Compound; Space group; System; Functional; Electronic density of states near the Fermi level (within about 0.4 eV) [states/eV per atom]
Pt7Ge; Fm-3m, #225; neutral Ge-on-Pt antisite (Ge_Pt) (next to 12 Pt), supercell size: 32 atoms; rev-vdW-DF2; 0.904
Zr3TiN; R-3m; Se substituting for N, 1 in 7; r²SCAN; 0.860
Zr6GaBi2; P-62m, #189; neutral vacant Zr site (Va_Zr) (12-fold site), supercell size: 27 atoms; N12; 0.769
Ca5Ag2Al; Fmmm, #69; Si-on-Al substitution (Si_Al), 1/4 substitution; HSE; 0.534